r²SCAN+rVV10 run on initially bare Cu(111), after adsorbing 18.2 S per nm², 0.66 nm² cell (remark: a rebuilt layer, which a real surface needn't reach; from a provisional projection) finished: pre-modification mean ICOHP of the Cu-Cu back bonds that survive, at surface Cu that becomes bonded to 1 added S = -0.83 eV, post-modification mean ICOHP of surviving Cu-Cu back bonds at surface Cu bonded to 1 added S = -0.79 eV